First-principles data

Q: What does LAK on r2SCAN geometries give for Sb-substituted InGaZnO4 (R3m, 11.1% of the Ga sublattice, 1.4×10²¹ cm⁻³) (crystalline, Ga and Zn in distinct layers, ordered neutral dopants, lattice constants fixed at pristine r2SCAN values, dopant site symmetry m, SOC neglected) (remark: not checked against measurements; another form is close in energy, and other methods may prefer it)?
A: The mean energy of the Sb p level in the conduction band (above the valence band edge) is 4.84 eV, the bottom of the Sb p level in the conduction band (above the valence band edge) is 4.59 eV, the top of the Sb p level in the conduction band (above the valence band edge) is 5.41 eV, the filling of the Sb p level in the conduction band is 0.0 % and the share on Sb of the Sb p level in the conduction band is 34 %.

Task: estimate the r2SCAN molecular dynamics result for one impact of a neutral 25 eV Cl atom on rearranged form of bare β-Si3N4(0001) (incident along the normal, on a line that passes 1.78 Å from N 0.8 Å below the top and 0.46 Å from Si 1.9 Å below the top, slab at 0 K) (remark: one trajectory, not a mean).
Answer: greatest depth of the Cl (below the host's highest atom, negative above it) 0.71 Å, closest approach of the projectile to any N atom 1.93 Å, closest approach of the projectile to any Si atom 1.48 Å, greatest recoil energy of any of the slab's Si atoms 9.02 eV and greatest recoil energy of any of the slab's N atoms 5.20 eV

Task: estimate the HSE06 result for a defect pair of a copper dopant on a zinc site and a zinc vacancy in zinc oxide (ZnO) (N↑ − N↓ equivalent to 4 μB at q = +1 and 3 μB at q = 0) (remark: the spin is unsure; the carrier changes its orbital on the way; such barriers missed their lab check, and real ones can be far lower).
Answer: Marcus capture barrier (electron capture at charge +1) 0.92 eV, classical capture barrier from the configuration-coordinate curves (hole capture at charge 0) 0.02 eV and Marcus capture barrier (hole capture at charge 0) 0.02 eV

Q: What does harmonic transition-state theory on RPBE//rev-vdW-DF2 give for SiH3Cl* → SiH2Cl* + H* on Ni-precovered Ni/Si-terminated NiSi(111) (7.8 Ni/nm²) (supercell area of 1.16 nm²) (remark: an adsorbed state may be short-lived; the saddle is mainly another motion than the bond's breaking)?
A: The log10 of the backward rate constant in s⁻¹ (300 °C, per site at unit coverages) is 4.7.

Task: estimate the rev-vdW-DF2//r2SCAN+rVV10 result for the reaction HBr(g) → HBr(surface, split or whole) on HBr-adsorbed bixbyite Y2O3(111) (4.6 HBr/nm², initially bare) (1.94 nm² supercell) (remark: not checked against measurements; a rebuilt layer, which a real surface needn't reach).
Answer: mean reaction energy (from zero up to this coverage) -2.36 eV and mean reaction energy (from 3.1 per nm² up to this coverage) -1.80 eV

Task: estimate the HSE06 on r2SCAN geometries result for an O atom (bonded to 2 Ga and 2 Zn; 3.09 Å from the defect) at an O vacancy (charge +2; the missing O was bonded to 2 Ga and 1 Zn; nearest metals Ga at 1.9 Å, Zn at 2.0 Å, Ga at 2.7 Å, Ga at 3.3 Å and Zn at 3.4 Å) in amorphous Ga-Zn-O with Ga:Zn = 1:1 (remark: such values missed their lab check; a learned potential made the glass).
Answer: quadrupole coupling C_Q of ¹⁷O -2.30 MHz

Q: What does harmonic transition-state theory on rev-vdW-DF2 give for Ta(CH3O)3(NH2)* → Ta(CH3O)2(NH2)* + CH3O* on the N-terminated ε-TaN(10-11) surface (remark: this method missed its lab check on barriers)?
A: The log10 of the forward rate constant in s⁻¹ (200 °C) is 5.8, the log10 of the forward rate constant in s⁻¹ (300 °C) is 7.2, the log10 of the forward rate constant in s⁻¹ (400 °C) is 8.2 and the log10 of the backward rate constant in s⁻¹ (300 °C, per site at unit coverages) is 4.5.

Q: What does HSE06 give for a defect pair of an aluminum dopant on a gallium site and a beryllium dopant on a gallium site in β-gallium oxide (charge +1, spin 1, on the Ga site with 4 O at a mean 1.84 Å and the Ga site with 6 O at a mean 2.00 Å, about C1 symmetry, nucleus: Ga with 6 O at 1.92 to 2.16 Å, 2.16 Å from the atom with the most spin)?
A: The quadrupole coupling eQVzz/h of ⁶⁹Ga is 26.5 MHz, the field-gradient asymmetry η is 0.25, the net spin on the atom (in its Voronoi cell) is -0.007 electrons, the net s spin on the atom (in its PAW sphere) is -0.002 electrons, the net p spin on the atom (in its PAW sphere) is -0.005 electrons and the net d spin on the atom (in its PAW sphere) is -0.001 electrons.

Q: What does LAK on r2SCAN geometries give for an O atom (bonded to 2 In and 2 Zn at 1.97 to 2.35 Å) in amorphous In-Zn oxide (In:Zn = 2:1) (defect-free, quenched sample 5) (remark: such values missed their lab check; a learned potential made the glass)?
A: The quadrupole coupling C_Q of ¹⁷O is 4.07 MHz.

Q: What does ωB97X-D3(BJ) give for gaseous Pt(GeH2CH3)(MeCp)(CH3)2?
A: The dipole moment is 2.08 D.

Task: estimate the PBEsol on HSE06 geometries result for a defect pair of a boron dopant on an aluminum site and a lithium dopant on an aluminum site in aluminum nitride (AlN) (charge 0, spin 1, about C1 symmetry, nucleus: Al with 4 N at 1.87 to 1.91 Å, 4.57 Å from the atom with the most spin) (remark: the isotropic part lacks core polarization).
Answer: isotropic ²⁷Al hyperfine coupling a -9.27 MHz and axial ²⁷Al hyperfine coupling b (A∥ = a + 2b) 0.35 MHz

Task: estimate the rev-vdW-DF2 result for an ordered monolayer of the silanetriol C6H3F5O3Si (O-H* + R-Si(OH)3 → O-Si(OH)2R* + H2O, R = pentafluorophenyl) on hydroxylated α-Al2O3(0001) slab with 15.3 bridging OH per nm² of surface (2.56 × 10¹⁴ molecules/cm², 1 per cell) (remark: this kind of calculation missed its lab check; the silanes aren't cross-linked).
Answer: monolayer thickness (from the uncoated surface's top atom to the molecules', not counting H) 6.0 Å

Task: estimate the collision-limit rate theory on PW6B95-D3(BJ)//ωB97X-D3(BJ) result for the gas-phase ligand-exchange reaction TiHBr3 + AlH3 → TiH2Br2 + AlH2Br (remark: not checked against measurements; no saddle was found, and the real rate may be far lower; the pair may be trapped as a complex).
Answer: log10 of an upper bound on the rate constant in cm³ molecule⁻¹ s⁻¹ (100 °C, high-pressure limit) -13.7, log10 of an upper bound on the rate constant in cm³ molecule⁻¹ s⁻¹ (200 °C, high-pressure limit) -12.5, log10 of an upper bound on the rate constant in cm³ molecule⁻¹ s⁻¹ (300 °C, high-pressure limit) -11.6 and log10 of an upper bound on the rate constant in cm³ molecule⁻¹ s⁻¹ (400 °C, high-pressure limit) -11.0

Q: What does HSE06 + one-dimensional multiphonon theory give for F on N's site next to Sc on Ga's site in wurtzite GaN (space group P63mc) (net spin 1 μB at charge +1 and 0 μB at charge 0) (remark: one charge is never the lowest (negative U); it has rearranged away from the named sites; from an extrapolated curve; such values missed their lab check badly, and real capture can be far faster)?
A: The direct multiphonon capture cross-section at 300 K (hole capture at charge 0) is 6.2e-19 cm², the direct multiphonon capture cross-section at 150 K (hole capture at charge 0) is 5e-20 cm², the direct multiphonon capture cross-section at 450 K (hole capture at charge 0) is 3.6e-18 cm², the direct multiphonon capture coefficient at 300 K (hole capture at charge 0) is 6.2e-12 cm³/s and the activation energy of the capture cross-section near 300 K (hole capture at charge 0) is 0.11 eV.

Q: What does PBEsol ΔSCF on r2SCAN+rVV10 geometries give for a surface O atom (bonded to 2 Zr, and to Ti of the adsorbate; 0.1 Å above the adsorbate-free surface's top heavy atom) beside reacted Ti(OiPr)4 (split into C9H21O3Ti (on O and Zr) and C3H7O (on Zr)) on bare (-111) surface of monoclinic ZrO2 (adsorbate coverage of 0.56 per nm²) (remark: its lab check passed, but had no case like this; other products may be lower)?
A: The core-level O 1s binding energy (from the vacuum level of the adsorbate-free surface, calibrated to one measured line) is 535.13 eV and the core-level O 1s binding-energy shift (relative to the substrate's own line) is -0.21 eV.

Q: What does r2SCAN give for the tin interstitial in tantalum disilicide (TaSi2) (space group P6_222, no. 180) (remark: not checked against measurements; it pushes an atom of Si off its site)?
A: The solution energy (against bulk Sn) is 5.63 eV.

Q: What does RPBE give for a Ge dangling bond (backed by three Ge) near the interface of GeO2 on Ge(001) (0.9 Å into the Ge from interface 1, total charge 0, reaction: Ge-F + H2O → Ge-OH + HF) (remark: one path at one site in one model; HSE06 and r2SCAN have different tops; not checked against measurements)?
A: The energy of the transition state relative to the neutral passivated site alone and H2O in the gas is 1.28 eV.

Q: What does rev-vdW-DF2 give for AlH3(N(CH3)3) adsorbed on Al/Ni-terminated NiAl(110) precovered with 3.7 (Cp) per nm² (1.64 nm² cell) (remark: this method missed its lab check on clean surfaces; the layer rearranges into a higher form than its reference, and a lower one may exist)?
A: The adsorption energy (negative if bound) is -1.08 eV.

Task: estimate the r2SCAN on PBEsol geometries result for randomly distributed Ti_Al substitutional defects in aluminum (Al) (space group Fm-3m, no. 225) (defect-to-lattice-site ratio 2.9:100).
Answer: density of states at the Fermi level 0.41 states/(eV atom)

Task: estimate the r2SCAN with HSE06 band edges result for Sn on Al's site in MgAl2O4 spinel (space group Fd-3m) (with the pure elements as reservoirs) (remark: not checked against measurements).
Answer: formation energy with Fermi level in mid gap 4.99 eV and most stable charge with Fermi level in mid gap 1 e

Task: estimate the r2SCAN result for interstitial F at the coincidence interface of Pnma NiSi(010) with Ta-terminated WC-type TaN(0001) (1.42 nm² of interface per solute atom, surface cell ratio 5:19, relative rotation 7.4°, residual TaN strain 3.5% / -3%) (remark: not checked against measurements; an idealized interface, with no sites tried inside the TaN; the host has moments that may be an artifact; the conductor would break within itself first).
Answer: free-surface segregation energy from an interstitial site in bulk NiSi (negative if bound) (solute on the TaN fracture surface) -5.71 eV

Q: What does rev-vdW-DF2 give for the band of the bend of OH bonded to Si (mixed with the Si-O stretch of OH bonded to Si; 2 modes per cell) at the reacting site after the step O-HfI3* + H2O → O-HfI2(OH)* + HI (earlier: HfI4 binds at O-H and loses I as HI) on α-cristobalite SiO2(101) slab bearing 4.9 single silanols (≡Si-OH) per square nanometer of surface (1.6 nm² surface cell) (remark: not checked against measurements; the product may have lower forms)?
A: The infrared intensity (per cell, field normal to the surface) is 120 km/mol.

Task: estimate the DD-RSH-CAM result for interstitial Cr in MgZn7Se8 (space group F-43m) (an ordered alloy) (remark: a lower state may be missing; less sure for a partly filled d or f shell; this method missed its lab check).
Answer: transition level above valence band (+2/+1) 1.51 eV and transition level below conduction band (+2/+1) 1.69 eV

Q: What does binary-encounter-Bethe (BEB) theory on G0W0 levels//ωB97X-D3(BJ) give for gaseous Ir(EtCp)(cod) (name: (1,5-cyclooctadiene)(ethylcyclopentadienyl)iridium) (remark: not checked against measurements)?
A: The peak total electron-impact ionization cross section is 49.2 Å² and the electron energy at the peak of the ionization cross section is 70 eV.